PdAsS [Pbcn] was studied in HSE06, where its computed electronic band gap equals 1.5 eV.
Y2Te3 (yttrium(III) telluride) [C2/m] was studied in r²SCAN+rVV10, where its ΔE(VB1–VB2) equals 0.00 eV.
Zn2Ga2Bi [I4/mmm] was studied in r2SCAN, where its Bi 6s orbital occupancy per atom equals 1.9, its centre of gravity of the occupied Bi 6s states with respect to the Fermi energy equals -10.85 eV, its Bi 6p orbital occupancy per atom equals 3.4 and its centre of gravity of the occupied Bi 6p states with respect to the Fermi energy equals -2.92 eV.
Within r2SCAN, Sr2PtSi3 [P6/mmm] is found to have a reflectance at a wavelength of 450 nm of 36 %, a reflectance at a wavelength of 550 nm of 37 %, a reflectance at a wavelength of 633 nm of 33 % and a reflectance at a wavelength of 650 nm of 33 %.